Calculated properties

crystal; symmetry; theory; reciprocal of the direction-averaged inverse hole effective mass [m_0]
ordered GaSe₀.₇₅S₀.₂₅; P3m1; PBE+D3(BJ); 0.256